compound, space group, case, functional, remark, result
Si, -, "Y at a substitutional site (Y_Si), most stable configuration of each charge state", DFT-HSE06, -, "(0/-1) charge transition level above the VBM at -1.5% hydrostatic volume change 0.477 eV; (0/-1) charge transition level above the VBM at +1.5% hydrostatic volume change 0.512 eV; E_v-referenced 0/-1 charge-state transition energy at -2% biaxial strain in the (001) plane, most favourable orientation 0.419 eV; E_v-referenced 0/-1 charge-state transition energy at +2% biaxial strain in the (001) plane, most favourable orientation 0.414 eV; CTL (0/-1) from the valence band edge at -1% strain, [110] uniaxial loading, most favourable orientation 0.414 eV; CTL (0/-1) from the valence band edge at +1% strain, [110] uniaxial loading, most favourable orientation 0.483 eV"
Cu in place of one Ni atom 0.7 Å below the Ni-terminated δ-Ni2Si(100) surface, -, axes b < a < c, RPBE on rescaled rev-vdW-DF2 geometries, the same calculation in rev-vdW-DF2 missed its lab check on pure metals, "E_seg (vs. equivalent site 3.8 Å deep, negative when this site is preferred) -0.42 eV"
protolytic elimination of HF from MoF5 + HI to form MoF4I in the gas phase, -, -, PW6B95-D3(BJ)//ωB97X-D3(BJ), the same calculation in ωB97M-V missed its lab check on transition metals' reaction enthalpies, 298 K reaction enthalpy -14.4 kJ/mol
S diffusion along the Σ9 (221)[1-10] STGB in fcc Cu, -, -, DFT-r2SCAN, this method missed its lab check, energy barrier for migration along [1-10] of the pair formed by S on a Cu site and a Cu vacancy 0.31 eV; energy barrier for migration along [11-4] of the pair formed by S on a Cu site and a Cu vacancy 0.63 eV; energy barrier for S interstitial or interstitialcy migration along [1-10] 0.50 eV; energy barrier for S interstitial or interstitialcy migration along [11-4] 0.99 eV
clean Ru(0001), -, "S atom (bonded to 4 F, and to 2 Ru of the surface) of intact adsorbed SF4, adsorbed at a surface density of 0.99 × 10¹⁴ per cm²", PBEsol ΔSCF on r²SCAN+rVV10 geometries, "its lab check passed, but had no case like this; at best metastable, as a reacted form is lower", S 2p3/2 core-level binding energy relative to E_F (calibrated against one experimental peak) 166.26 eV
hydroxylated wurtzite ZnO(0001) with a bridging OH density of 5.6 × 10¹⁴ cm⁻², -, "C atom (in C2H6Al; bonded to 3 H and Al; C-Al 1.96 Å) of reacted AlMe2Cl (split into C2H6Al (on O) and Cl (on Zn)), adsorbed at a surface density of 0.92 × 10¹⁴ per cm²", HSE06 ΔSCF on r²SCAN+rVV10 geometries, not checked against measurements; the slab has an unscreened polarization field; other products may be lower, chemical shift of the carbon 1s binding energy relative to carbon bound to 3 H and Al in vapour-phase dimethylaluminium chloride -3.65 eV
the aqueous cleavage of the Si-H bond of Si(OSiH3)3-H (a cluster model of silicon's native oxide) by HF2⁻ with NH4⁺, -, "3 further explicit waters, etchant at 1 mol/L, its parts already together, associative path", PBE0-D3(BJ)/SMD//B3LYP-D4, this method missed its lab check, "ΔG(separated reactants → reactant complex) at 25 °C 32.1 kJ/mol; free energy of the Si–F bond-forming transition state TS1 relative to the isolated reactants at 25 °C 58.3 kJ/mol; Gibbs free energy of the intermediate (adduct) relative to the separated reactants at 25 °C 42.7 kJ/mol; Gibbs energy of the second transition state relative to the separated reactants (Si-F forms, Si-H breaks and H transfer, 25 °C) 76.6 kJ/mol; Gibbs free energy of the product complex relative to the separated reactants at 25 °C -64.7 kJ/mol"
gas-phase reaction Al(CH3CH(CH3)O)(CH3)2 → AlH(CH3)2 + CH3C(CH3)O, -, -, PBE0-D3(BJ), the same calculation in ωB97M-V missed its lab check, ΔH_298K of reaction 189.6 kJ/mol; reaction entropy at 298 K and 1 bar 172 J/(mol K)
gas-phase dissociative electron attachment e⁻ + c-C4H2F4 → C4H2F3 (SMILES F[C]1C=CC1(F)F) + F⁻, -, "parent molecule: 3,3,4,4-tetrafluorocyclobutene", ωB97M-V//ωB97X-D3(BJ), not checked against measurements, thermochemical threshold at 0 K 1.58 eV
the gas-phase dissociative ionization e⁻ + Fe(allyl)2 → Fe(allyl)⁺ + allyl + 2 e⁻, -, -, PBE0-D3(BJ)//ωB97X-D3(BJ), not checked against measurements; a ground state's spin is unsure, thermochemical threshold at 0 K 9.65 eV
InAs, -, "C substituting for In (C_In), defects of charge +1, ignoring scattering from mobile carriers", PBEsol (partly with r²SCAN force constants) + T-matrix and Boltzmann transport, "the same calculation in r2SCAN missed its lab check on dopants that give free carriers; the defect's scattering is probably a little low; from a small supercell, whose images affect the defect strongly; the host's gap nearly or wholly closes in this functional", defect density threshold for 10% suppression of κ_ph at T = 300 K 1.1e+19 cm⁻³; defect density threshold for 50% suppression of κ_ph at T = 300 K 2.1e+20 cm⁻³
180° domain wall on (010) in ferroelectric orthorhombic Pca2_1 HfO2 with Sc substituted for Hf at the wall, -, "opposite tetragonal-mode signs in the two domains, no polar-layer offset (locally Pbca), q = -1, defect at nonpolar parent coordinates (0, 0, 0), 53 Å² of DW per defect, DW motion with O crossing the cation plane", LDA on r²SCAN+rVV10 geometries, not checked against measurements, "domain-wall motion barrier without the defect, for the same wall area 0.840 eV"
"chlorine-on-oxygen substitutional defect in InGaZnO4 (amorphous, 3 K/ps cooling)", -, "parent site O, CN = 3: Ga (1.84 Å), In (2.06 Å), In (2.12 Å)", HISS, "a learned potential made the glass; not checked against measurements; one site in one model; the ion has left its site, so it's more like an interstitial near a neutral vacancy; includes a lasting rearrangement of the glass", charge-state transition level (+/-) under the CBM -0.41 eV
"Hf0.5Zr0.5O2 (Pbcn, SG 60)", -, "in-plane cell vectors of the polar phase's (001) plane scaled by 0% biaxial strain, own orientation of lowest energy, one special quasi-random Hf16Zr16O64 cell", DFT-PBEsol, not checked against measurements, relative energy (polar Pca2_1 film = 0) 98.8 meV per formula unit
corundum (Al2O3), -, "Cu substituting for Al (Cu_Al), charge +1, spin 1/2, about C1 symmetry, nucleus: O with 3 Al at 1.87 to 1.99 Å and 1 Cu at 1.96 Å, 1.96 Å from the atom with the most spin", DD-PBE0 on HSE06 geometries, -, ¹⁷O hyperfine coupling (A_xx + A_yy + A_zz)/3 -35.4 MHz; anisotropic ¹⁷O hyperfine coupling constant b (A∥ = a + 2b) -20.7 MHz; eQV_zz/h at the ¹⁷O nucleus -5.15 MHz; ∫(ρ↑ − ρ↓) dV over the atom's Voronoi cell 0.113 electrons
"hydrogenated amorphous silicon nitride (a-SiN:H, 20 at.% H, Si44N62H26 supercell)", -, "reaction Si-N + H2S → Si-SH + H-N of one molecule with one Si-N bond, at one 1.79 Å bond picked for a low transition state, for a low product and as typical, with the attacked Si bonded to 1 H and 3 N, and the leaving N to 1 H and 2 Si at angles of 109° and 136° to the bond", transition-state theory on r²SCAN+rVV10, not checked against measurements; the glass is a bond-switching model; may be several orders of magnitude too high; includes a lasting rearrangement of the glass; no tunnelling or back reaction, "lg r at 25 °C (reaction frequency r per bond in s⁻¹, gas uptake equilibrated at 1 bar) 1.8"
otherwise H-covered Si(001)-2×1, -, "reaction GeH4(g) → GeH3* + H* (dissociative adsorption) at the two atoms of one dimer (bare Ge and bare Ge), 2.36 nm² cell", RPBE//r²SCAN+rVV10, not checked against measurements, ΔE_ads before reaction (negative if bound) 0.05 eV; energy of the product relative to the separated reactants -1.25 eV
clean Si-Co-Si trilayer-terminated CoSi2(111), -, "C atom (bonded to H and 2 C; one of 2 alike) of intact adsorbed thiophene, adsorbed at a surface density of 0.91 × 10¹⁴ per cm²", RPBE ΔSCF on r²SCAN+rVV10 geometries, not checked against measurements, "core-level C 1s binding-energy shift (relative to C bonded to H and 2 C in gaseous thiophene, after adding the adsorbate-free surface's work function) -1.07 eV"
[Zn(NH2OH)2(H2O)4]²⁺(aq), -, "octahedral, singlet, ligand bound by 1 O on N and 1 amine N, protonated at O on N and amine N; ligand, in any protonation state: hydroxylamine", B3LYP-D4/C-PCM with no outer waters, a structure keeps a stray imaginary mode, largest harmonic vibrational wave number ν̃ 3825 cm^-1
aqueous cleavage of the Si-O bond of Si(CH=CH2)(OH)2-OSiH3 (a cluster model of a low-k film or a silane's monolayer) by HF, -, "3 additional explicit water molecules, 1 M etchant, associative mechanism", PBE0-D3(BJ)/SMD//B3LYP-D4, this method missed its lab check, "ΔG(separated reactants → reactant complex) at 25 °C 14.5 kJ/mol; G_rel of the 1st TS (Si–F formation with 2-fold H transfer, 25 °C, separated reactants as reference) 53.3 kJ/mol; relative free energy ΔG of the adduct IM1 at 25 °C (separated reactants taken as zero) 48.2 kJ/mol; relative free energy at 25 °C of the adduct formed as the second intermediate, with the sum of the isolated reactants set to zero 47.2 kJ/mol; Gibbs free energy of the product complex relative to the separated reactants at 25 °C 8.6 kJ/mol"
Lu2Ir3Si5, Ibam, "r2SCAN structure, axes c < a < b", LAK + Boltzmann transport with a constant mean free path, the same calculation in r2SCAN missed its lab check, "ordinary Hall coefficient R_0 at 295 K in a weak field parallel to a (negative for electron-like carriers) 8.17 ×10⁻¹⁰ m³/C; normal Hall coefficient at 295 K (low field along b, negative for n-type conduction) -0.603 ×10⁻¹⁰ m³/C; initial slope dρ_H/dB of the ordinary Hall resistivity at 295 K for B ∥ c (negative if electron-like) 4.10 ×10⁻¹⁰ m³/C; directional mean of the ordinary Hall coefficient for ω_cτ ≪ 1 at 295 K (R_H < 0 for electrons) 3.89 ×10⁻¹⁰ m³/C"
HfN, Fm-3m, "Ni migration by the vacancy mechanism, on Hf's site, paired with a vacancy of Hf", optB86b-vdW on r²SCAN geometries, not checked against measurements; activation energies built on it missed their lab check, migration barrier in all three dimensions 2.86 eV; energy of the highest solute–vacancy exchange transition state above the lowest-energy solute–vacancy pair 2.86 eV
hydroxylated m-ZrO2(-111) with 4.5 × 10¹⁴ bridging OH/cm², -, "tetrakis(dimethylamido)hafnium adsorbed on a full inhibitor layer of bis(dimethylamino)dimethylsilane (bound by SiMe2(NMe2)2 + H* → SiC4H12N* + C2H7N; 2.3 per nm²), 1.33 nm² surface unit cell", ωB97M-V//r²SCAN+rVV10, not checked against measurements; the reference layer relaxed to a lower form, "molecular E_ads, negative for exothermic adsorption -0.67 eV"
interstitial H in a stack of monoclinic HfO2(001) between Ti3AlC(001) electrodes, -, "1.8 Å from the electrode's outer plane at interface 1, 7.5×10¹³ per cm²", DFT-r2SCAN, one site in one model; not checked against measurements, "defect formation energy at the electrode Fermi level, referenced to H2 molecules -0.62 eV"